DFT results

Crystal & Space group & Functional & Result \\
\hline
scandium aluminate perovskite & Pnma & DFT (r2SCAN) & lattice contribution to the thermal conductivity at 300 K, maximized over direction (Boltzmann equation, r2SCAN functional) 12.66 W m-1 K-1 \\
rhombohedral In$_{6}$TeO$_{12}$ & R$\bar{3}$ & DFT (r2SCAN) & lattice contribution to the thermal conductivity at 300 K, maximized over direction (Boltzmann equation, r2SCAN functional) 6.02 W m-1 K-1 \\
monoclinic Zn$_{2}$Sn$_{2}$AsP$_{3}$ & C2 & DFT (r2SCAN) & lattice contribution to the thermal conductivity at 300 K, maximized over direction (Boltzmann equation, r2SCAN functional) 27.66 W m-1 K-1 \\
monoclinic LaCuSe$_{2}$ & P2$_{1}$/c & DFT (r2SCAN) & lattice contribution to the thermal conductivity at 300 K, maximized over direction (Boltzmann equation, r2SCAN functional) 1.42 W m-1 K-1; r2SCAN isotope effect P = (κ$_{pure}$ − κ$_{nat}$)/κ$_{nat}$ on the lattice thermal conductivity at 300 K 0.21 % \\
tetragonal sodium aluminum hydride & - & DFT (r2SCAN) & lattice contribution to the thermal conductivity at 300 K, maximized over direction (Boltzmann equation, r2SCAN functional) 3.10 W m-1 K-1 \\
Mg2HgCdSe4 & I-42m & r2SCAN+rVV10 & lattice contribution to the thermal conductivity at 300 K, maximized over direction (Boltzmann equation, r2SCAN functional) 2.21 W m-1 K-1 \\
cubic Ba$_{2}$CePtO$_{6}$ & Fm$\bar{3}$m & DFT (r2SCAN) & lattice contribution to the thermal conductivity at 300 K, maximized over direction (Boltzmann equation, r2SCAN functional) 5.76 W m-1 K-1 \\
rhombohedral BaNb$_{2}$O$_{3}$(AsO$_{4}$)$_{2}$ & R$\bar{3}$c & DFT (r2SCAN) & lattice contribution to the thermal conductivity at 300 K, maximized over direction (Boltzmann equation, r2SCAN functional) 1.36 W m-1 K-1 \\